| crystal | space group | functional | mean atomic volume [Å3/atom] |
|---|---|---|---|
| Mg2Hg5S7 | R3m | PBEsol+D3(BJ) | 24.2 |
| Mg4Bi | P-3m1 | r2SCAN | 24.8 |
| Zr4PbGe | Imma | PET-OMat-S (machine-learned potential) | 22.1 |
| Hg3S2Te | P3m1 | Stillinger-Weber (force field) | 27.6 |